formula; space group; system; functional; result
MoN; P63/mmc; neutral Mo vacancy (site 1 of 2), 32-atom cell; TPSS; density of states within about 0.4 eV of the Fermi energy 0.365 states/eV per atom
C; -; sheet; RPBE; calculated HOMO-LUMO gap 0.000 eV